Computed values

Crystal  Case  Functional  Remark  Result
gaseous c-C5F8  name: octafluorocyclopentene  G0W0@ωB97X-D3(BJ)//ωB97X-D3(BJ)  not checked against measurements  binding energy of occupied level 19, counted from the highest, with levels of like energy grouped 29.0 eV; binding energy of occupied level 20, counted from the highest, with levels of like energy grouped 38.7 eV; binding energy of occupied level 21, counted from the highest, with levels of like energy grouped 40.1 eV; binding energy of occupied level 22, counted from the highest, with levels of like energy grouped 40.9 eV
gaseous Mo(MeCp)2  name: bis(methylcyclopentadienyl)molybdenum  G0W0@ωB97X-D3(BJ)//ωB97X-D3(BJ)  not checked against measurements  binding energy of occupied level 19, counted from the highest, with levels of like energy grouped 16.5 eV; binding energy of occupied level 20, counted from the highest, with levels of like energy grouped 17.4 eV; binding energy of occupied level 21, counted from the highest, with levels of like energy grouped 17.8 eV; binding energy of occupied level 22, counted from the highest, with levels of like energy grouped 21.2 eV; binding energy of occupied level 23, counted from the highest, with levels of like energy grouped 22.2 eV; binding energy of occupied level 24, counted from the highest, with levels of like energy grouped 23.7 eV
gaseous CuCp(PF3)  name: (cyclopentadienyl)(trifluorophosphine)copper  G0W0@ωB97X-D3(BJ)//ωB97X-D3(BJ)  not checked against measurements  binding energy of occupied level 19, counted from the highest, with levels of like energy grouped 38.7 eV; binding energy of occupied level 20, counted from the highest, with levels of like energy grouped 40.2 eV
gaseous VCl3(SH)  name: trichloro(sulfanyl)vanadium  G0W0@ωB97X-D3(BJ)//ωB97X-D3(BJ)  not checked against measurements  binding energy of occupied level 19, counted from the highest, with levels of like energy grouped 25.3 eV